Simulation summary

AcAs₂KLi₂ [P3̄m1] by r²SCAN+rVV10 => energy above hull 0.0 meV/atom, cohesive energy 3.43 eV/atom, density 4.67 g/cm³, formation energy with spin-orbit coupling -1.073 eV/atom
CoScSn₃ [Cmmm] by r²SCAN => states at the Fermi level per eV per atom of its element (Sc 3d) 0.81, states at the Fermi level per eV per atom of its element (Co 3d) 0.87, states at the Fermi level per eV per atom of its element (Sn 5s) 0.024, states at the Fermi level per eV per atom of its element (Sn 5p) 0.21
F₂MnO₃W [Cmcm] by r²SCAN+U => sizes of spin moments (with spin-orbit coupling, Mn) 4.17 μB
Ge₃Rh₄Y₄ [C2/c] by r²SCAN => states at the Fermi level 0.42 per eV per atom
BInNi₂Ru [P4/mmm] by r²SCAN => shear modulus 94.2 GPa, Young's modulus 244 GPa, Poisson ratio 0.30, density 9.23 g/cm³, hydrostatic bulk modulus 201 GPa, universal anisotropy index 0.56
B₁₂H₁₂IK₃ [R3̄m] by r²SCAN => electrons per atom (filled shells, K 3p) 6.0, band centre from the valence band top (filled shells, K 3p) -12.42 eV, electrons per atom (filled shells, B 2p) 2.5, electrons per atom (filled shells, H 1s) 1.0, band centre from the valence band top (filled shells, H 1s) -3.14 eV, electrons per atom (filled shells, I 5p) 5.7
CaGa₄Ir₂Ni [R3̄m] by r²SCAN => plasma frequency 4.65 eV, rms Fermi velocity 5.16 ×10⁵ m/s, resistivity times mean free path 14.7 ×10⁻¹⁶ Ω m², lowest plasma frequency 2.14 eV, highest plasma frequency 5.49 eV, resistivity times mean free path along best axis 11.4 ×10⁻¹⁶ Ω m²
Ni₃Sn [P6₃/mmc] by r²SCAN => resistivity times mean free path along worst axis 19.4 ×10⁻¹⁶ Ω m²
Ga₃ThZn₄ [P4/mmm] by r²SCAN => quadrupole coupling size (Zn) 7.62 MHz, highest NQR line (Zn) 2.18 MHz
AuBaH₂ [P2₁/c] by r²SCAN => electrons per atom (filled shells, Ba 5p) 6.0, band centre from the valence band top (filled shells, Ba 5p) -12.63 eV, electrons per atom (filled shells, Au 5d) 9.7, band centre from the valence band top (filled shells, Au 5d) -3.48 eV, electrons per atom (filled shells, H 1s) 1.5, band centre from the valence band top (filled shells, H 1s) -2.46 eV
NbFe6Ge6 [P6/mmm] by r²SCAN => resistivity times mean free path along worst axis 26.2 ×10⁻¹⁶ Ω m²
Ga₄Mn₃ [C2/m] by r²SCAN => states at the Fermi level 0.41 per eV per atom